Simulation summary

- binding of neutral C7H5NO4 to [Hf(OH)4(H2O)2] in water yielding [Hf(C7H3NO4)(OH)2(H2O)2] and 2 H2O, ligand, in any protonation state: dipicolinate: ωB97M-V/SMD//B3LYP-D4 with no outer waters (remark: not checked against measurements, and ωB97M-V/SMD's mean absolute error on binding constants is 9.3 log units) log10(K_eq) at T = 25 °C 19.2, standard reaction Gibbs energy at 25 °C -109.7 kJ/mol
- [Hf(OH)6]²⁻(aq) + C7H6O3(aq) ⇌ [Hf(C7H4O3)(OH)4]²⁻(aq) + 2 H2O, ligand, in any protonation state: salicylate: LC-ωPBE-D3(BJ)/SMD//B3LYP-D4 with no outer waters (remark: not checked against measurements, and ωB97M-V/SMD's mean absolute error on binding constants is 9.3 log units) log10(K_eq) at T = 25 °C 16.1
- [Hf(C2H4NO2)(OH)5]2- + C2H5NO2 = [Hf(C2H4NO2)2(OH)4]2- + H2O (aqueous), ligand, in any protonation state: glycinate: ωB97M-V/SMD//B3LYP-D4 with 12 explicit outer waters (remark: not checked against measurements, and ωB97M-V/SMD's mean absolute error on binding constants is 2.5 log units) log10(K_eq) at T = 25 °C -0.4, standard reaction Gibbs energy at 25 °C 2.2 kJ/mol
- aqueous equilibrium [Sb(OH)6]⁻ + C4H6O6 ⇌ [Sb(C4H4O6)(OH)4]⁻ + 2 H2O, ligand, in any protonation state: L-tartrate: r2SCAN-D4/SMD//B3LYP-D4 with no outer waters (remark: not checked against measurements, and ωB97M-V/SMD's mean absolute error on binding constants is 9.3 log units) log10(K_eq) at T = 25 °C 9.5
- equilibrium [WO3(OH)]⁻ + C9H7NO ⇌ [WO2(C9H6NO)(OH)2]⁻ in aqueous solution, ligand, in any protonation state: 8-hydroxyquinolinate: PBE0-D3(BJ)/SMD//B3LYP-D4 with 12 explicit outer waters (remark: not checked against measurements, and ωB97M-V/SMD's mean absolute error on binding constants is 2.5 log units) log10(K_eq) at T = 25 °C 6.1
- reaction of [TaO(C3H2O4)(OH)2(H2O)]⁻ with C3H4O4 in water to give [Ta(C3H2O4)(C3H3O4)(OH)3]⁻ and H2O, ligand, in any protonation state: malonate: r2SCAN-D4/SMD//B3LYP-D4 with no outer waters (remark: not checked against measurements, and ωB97M-V/SMD's mean absolute error on binding constants is 9.3 log units) log10(K_eq) at T = 25 °C 5.3
- aqueous equilibrium [Ge(OH)5]⁻ + C2H4O3 ⇌ [Ge(C2H2O3)(OH)3]⁻ + 2 H2O, ligand, in any protonation state: glycolate: PBE0-D3(BJ)/SMD//B3LYP-D4 with 12 explicit outer waters (remark: not checked against measurements, and ωB97M-V/SMD's mean absolute error on binding constants is 2.5 log units) log10(K_eq) at T = 25 °C 10.8
- the aqueous equilibrium [NbO(H2PO4)(OH)2(H2O)2] + H3PO4 ⇌ [NbO(H2PO4)2(OH)(H2O)2] + H2O, ligand, in any protonation state: phosphate: ωB97M-V/SMD//B3LYP-D4 with 12 explicit outer waters (remark: not checked against measurements, and ωB97M-V/SMD's mean absolute error on binding constants is 2.5 log units) log10(K_eq) at T = 25 °C 3.2, standard reaction Gibbs energy at 25 °C -18.4 kJ/mol
- reaction of [VO2(H3PO4)(H2O)3]⁺ with H3PO4 in water to give [VO(H2PO4)(H3PO4)(OH)(H2O)2]⁺ and H2O, ligand, in any protonation state: phosphate: ωB97M-V/SMD//B3LYP-D4 with 12 explicit outer waters (remark: not checked against measurements, and ωB97M-V/SMD's mean absolute error on binding constants is 2.5 log units; a species often fell apart among outer waters) log10(K_eq) at T = 25 °C -0.9, standard reaction Gibbs energy at 25 °C 5.4 kJ/mol
- [Hf(OH)4(H2O)2](aq) + C6H5NO2(aq) = [Hf(C6H4NO2)(OH)3(H2O)2](aq) + H2O, ligand, in any protonation state: picolinate: ωB97M-V/SMD//B3LYP-D4 with no outer waters (remark: not checked against measurements, and ωB97M-V/SMD's mean absolute error on binding constants is 9.3 log units) log10(K_eq) at T = 25 °C 6.4, standard reaction Gibbs energy at 25 °C -36.5 kJ/mol
- aqueous equilibrium [As(C2O4)(OH)4]⁻ + C2H2O4 ⇌ [As(C2O4)2(OH)2]⁻ + 2 H2O, ligand, in any protonation state: oxalate: LC-ωPBE-D3(BJ)/SMD//B3LYP-D4 with no outer waters (remark: not checked against measurements, and ωB97M-V/SMD's mean absolute error on binding constants is 9.3 log units) log10(K_eq) at T = 25 °C 4.3
- binding of neutral C4H6O5 to [Hf(OH)4(H2O)2] in water yielding [Hf(C4H3O5)(OH)(H2O)3] and 2 H2O, ligand, in any protonation state: L-malate: LC-ωPBE-D3(BJ)/SMD//B3LYP-D4 with no outer waters (remark: not checked against measurements, and ωB97M-V/SMD's mean absolute error on binding constants is 9.3 log units) log10(K_eq) at T = 25 °C 10.0